First-principles data

crystal  symmetry  system  theory  remark  result
Ga₃AlAs₄  Pmm2, no. 25  -  DFT-PBEsol  -  first-shell Ga bond distance (max.) 2.456 Å
In₄Ga₂P₃Sb₃  Cm, no. 8  (001)-plane biaxial strain: -1.6%  DFT-PBEsol  -  first-shell Ga bond distance (max.) 2.668 Å; strain along the (001) plane normal 1.407 %
InGaO₃  Cm, no. 8  (100)-plane biaxial strain: -3%  DFT-PBE  -  first-shell Ga bond distance (max.) 2.184 Å; strain along the (100) plane normal 5.557 %
InGaSTe  Fmmm, no. 69  at 3 GPa  DFT (r2SCAN)  doubtful: the k-mesh, or the interpolation on it, may be too coarse  first-shell Ga bond distance (max.) 3.842 Å; relative volume change -9.340 %
InGa₃As₃Bi  Amm2, no. 38  at 2 GPa  DFT-PBEsol  -  first-shell Ga bond distance (max.) 2.667 Å; relative volume change -3.198 %
InGaAsSb  Pmm2, no. 25  at 6 GPa  DFT-PBE  -  first-shell Ga bond distance (max.) 2.588 Å; relative volume change -9.521 %
InGa₃O₆  Cm, no. 8  (010)-plane biaxial strain: -2%  DFT-PBE  -  first-shell Ga bond distance (max.) 2.139 Å; strain along the (010) plane normal 1.309 %
Rh5Ga2As  Pbam  -  DFT-PBEsol  -  first-shell Ga bond distance (max.) 2.978 Å